{"formula": "SOCl2 adsorbed on α-cristobalite SiO2(101) with 2.4 × 10¹⁴ OSiMe3 and 2.4 × 10¹⁴ OH per cm²", "case": "not dissociated, surface concentration 0.61E14 cm-2", "xc": "RPBE-D3//r2SCAN+rVV10", "remark": "not checked against measurements; distant slab atoms move, so it may depend on the cell's size; one of several forms of this termination; at best metastable, as a reacted form is lower in r2SCAN+rVV10", "adsorption energy (negative if bound) [eV]": -0.38}
{"formula": "SiH3(NMe2) adsorbed on Si(100)-(2×1), with one H on each dimer atom", "case": "not dissociated, surface concentration 0.85E14 cm-2", "xc": "rev-vdW-DF2//r2SCAN+rVV10", "remark": "not checked against measurements", "adsorption energy (negative if bound) [eV]": -0.36}